transition-state theory on ωB97M-V//r²SCAN+rVV10 run on methyl-functionalized amorphous SiO2 representing SiOCH (Si-CH3 density 2.8 nm⁻², OH density 1.4 nm⁻²) after the surface reaction O-H* + MoO2Br2 → O-MoO2Br* + HBr, H2 adsorbed, 1.45 nm² periodic slab, gas held at 10 Pa (remark: not checked against measurements; one patch of a glass that a learned potential made; the slab may have a lower form) finished: common logarithm of the fraction of sites occupied by the intact molecule at equilibrium at 250 °C, disregarding reactions = -7.3
transition-state theory on rev-vdW-DF2//r²SCAN+rVV10 run on amorphous Si3N4 with 4.3 NH2 and 4.3 NH per nm², RuO4 adsorbed on a full inhibitor layer of HCOOH (bound by HCOOH + NH2* → CHO2* + NH3; 4.3 per nm²), 1.16 nm² cell, gas at 10 Pa (remark: not checked against measurements; one patch of a glass that a learned potential made; the slab has a lower form; with estimated vibrations) finished: common logarithm of the fraction of sites occupied by the intact molecule at equilibrium at 250 °C, disregarding reactions = -8.0
transition-state theory on ωB97M-V//r²SCAN+rVV10 run on Si(110), with one H on each top Si atom, SiHCl3 adsorbed, 1.25 nm² cell, gas at 10 Pa (remark: not checked against measurements) finished: common logarithm of the fraction of sites occupied by the intact molecule at equilibrium at 250 °C, disregarding reactions = -9.2
transition-state theory on rev-vdW-DF2//r²SCAN+rVV10 run on Cu2O(100) with 5.6 bridging OH/nm² (model of native copper oxide), MoCl5 adsorbed on a full inhibitor layer of ethanol (bound by EtOH + OH* → C2H5O* + H2O; 5.6 per nm²), 1.43 nm² periodic slab, gas held at 10 Pa (remark: not checked against measurements; the adsorbed precursor is ionized, so this holds only at about one per cell; with estimated vibrations) finished: common logarithm of the fraction of sites occupied by the intact molecule at equilibrium at 400 °C, disregarding reactions = -7.2
transition-state theory on rev-vdW-DF2//r²SCAN+rVV10 run on Cu (100), bare, MoOCl4 adsorbed, 1.01 nm² periodic slab, gas held at 10 Pa (remark: this method missed its lab check on desorption; a structure isn't fully relaxed) finished: common logarithm of the fraction of sites occupied by the intact molecule at equilibrium at 250 °C, disregarding reactions = 0.0
transition-state theory on rev-vdW-DF2//r²SCAN+rVV10 run on F-terminated TiN(111) (a full F monolayer on the sites of the next N layer), bis(cyclopentadienyl)ruthenium adsorbed, 0.93 nm² periodic slab, gas held at 10 Pa (remark: not checked against measurements) finished: common logarithm of the fraction of sites occupied by the intact molecule at equilibrium at 250 °C, disregarding reactions = -9.1
transition-state theory on optB88-vdW//r²SCAN+rVV10 run on Mo (110), bare, bis(tert-butylimido)bis(dimethylamido)molybdenum adsorbed on a full inhibitor layer of (dimethylamino)trimethylsilane (bound by SiMe3(NMe2) → SiC5H14N* + ½ H2; 2.0 per nm²), less one molecule per cell,, 1.54 nm² periodic slab, gas held at 10 Pa (remark: not checked against measurements; with estimated vibrations) finished: common logarithm of the fraction of sites occupied by the intact molecule at equilibrium at 250 °C, disregarding reactions = 0.0
transition-state theory on r²SCAN+rVV10 run on W (110), bare, bis(tert-butylimido)bis(dimethylamido)molybdenum adsorbed on a full inhibitor layer of (dimethylamino)trimethylsilane (bound by SiMe3(NMe2) → SiC5H14N* + ½ H2; 2.0 per nm²), 1.48 nm² periodic slab, gas held at 10 Pa (remark: not checked against measurements; with estimated vibrations) finished: common logarithm of the fraction of sites occupied by the intact molecule at equilibrium at 250 °C, disregarding reactions = -10.0